First-principles data

HSEsol run on Ti2NbGe6(001) in C222, 13.5 Å slab finished: work function = 4.23 eV
r2SCAN run on NaLi2AsO4 in Pmn21 finished: theoretical band gap = 4.94 eV
PBEsol run on Hf2Ti3CN4 in I4mm finished: density of states within about 0.4 eV of the Fermi level = 0.354 states/eV per atom
r2SCAN+rVV10 run on MoTlOI4 in P1 (remark: not the ground state) finished: largest spin moment on one atom = 0.472 μB
PBEsol run on ordered Cs1.5Rb0.5Te in P-4m2, neutral V_Cs (site 2 of 3), 24-atom supercell finished: theoretical widest gap near the Fermi level = 1.865 eV, theoretical gap between filled and empty levels = 0.000 eV
PBEsol+DMFT run on FeCo2Ga in Fm-3m, Hf substituting for Ga, 25% Hf finished: largest lasting moment of a d shell in the paramagnet = 2.624 μB, largest instantaneous moment of a d shell = 2.807 μB
r2SCAN run on Sc3CoRh2Pt6 in C2/m finished: magnetic moment = 0.23 μB per atom
r2SCAN run on SrPd4In in F-43m, neutral Pd_In, 24-atom supercell finished: mean outward shift of the defect site's first shell of neighbours = -0.006 Å, largest shift of a host atom = 0.140 Å